DFT-PBEsol run on trigonal La₃YO₆ (P3m1) (remark: doubtful: it includes the strain energy of another functional's geometry) finished: ΔH_f = -3.5 eV atom⁻¹
DFT (r2SCAN) run on Na2Cu2TeO6 (C2/m) finished: ΔH_f = -1.3 eV atom⁻¹
DFT-PBEsol run on orthorhombic Pb₂SnHgTe₄ (Imm2) finished: ΔH_f = -0.2 eV atom⁻¹
DFT-PBE run on MoAl2B2 (Imm2) (remark: doubtful: it includes the strain energy of another functional's geometry) finished: ΔH_f = 0.0 eV atom⁻¹
DFT-PBE run on ScAlO3 (R3), R3 order with 62% unlike pairs (remark: doubtful: it includes the strain energy of another functional's geometry) finished: ΔH_f = -3.2 eV atom⁻¹
DFT-PBEsol run on rhombohedral FeScO₃ (R32) (remark: not the ground state) finished: ΔH_f = -2.3 eV atom⁻¹
TPSS run on orthorhombic Mg₂H₂GeO₅ (Imm2) (remark: doubtful: it includes the strain energy of another functional's geometry) finished: ΔH_f = -1.9 eV atom⁻¹
DFT-PBE run on orthorhombic Cd₄SSeTe₂ (Pmm2) finished: ΔH_f = -0.4 eV atom⁻¹
PBE+U run on Li2Cr4O7 (C2/c) finished: ΔH_f = -2.1 eV atom⁻¹
SevenNet-0 (machine-learned potential) run on InI, sheet finished: ΔH_f = -0.6 eV atom⁻¹
DFT (r2SCAN) run on cubic LuCu₂Tl (Fm3̄m) (remark: doubtful: it includes the strain energy of another functional's geometry) finished: ΔH_f = -0.2 eV atom⁻¹
PET-OMAD-S (machine-learned potential) run on orthorhombic ordered Ta₀.₇₅Nb₀.₂₅S₂ (Imm2) (remark: doubtful: it includes the strain energy of another functional's geometry) finished: ΔH_f = -1.1 eV atom⁻¹